Calculated properties

| Formula | Symmetry | Method | Remark | E_f [eV/atom] |
|---|---|---|---|---|
| Cu2Al2SSe3 | C2 | RPBE | doubtful: it includes the strain energy of another functional's geometry | -0.6 |
| Sn₅Ge₇Si₄ | P3m1, no. 156 | LDA+SOC | doubtful: it includes the strain energy of another functional's geometry | 0.1 |
| Li2NiTiS4 | P2/m | PBEsol | - | -1.1 |
| L11 AgPt | R3̄m, no. 166 | PBEsol | - | -0.1 |
| AlGa₄N₅ | I4̄, no. 82 | WC | doubtful: it includes the strain energy of another functional's geometry | -0.7 |
| WMoN2 | P-3m1 | PBEsol | - | -0.5 |
| TiWS₂Se₂ | P6̄m2, no. 187 | PBE | doubtful: it includes the strain energy of another functional's geometry | -0.8 |
| TaVSe5 | Pm | r2SCAN | doubtful: it includes the strain energy of another functional's geometry | -0.5 |
| Sn₂CO₆ | C222, no. 21 | PBEsol+D3(BJ) | - | -1.1 |
| Na2Li2OSe | R-3m | MACE-MPA-0 (machine-learned potential) | - | -1.1 |
| HfSSe | P3m1, no. 156 | PET-MAD-S 1.6+D3(BJ) (machine-learned potential) | - | -1.7 |
| β-Sn₃N₄ | - | PBE | doubtful: it includes the strain energy of another functional's geometry | 0.3 |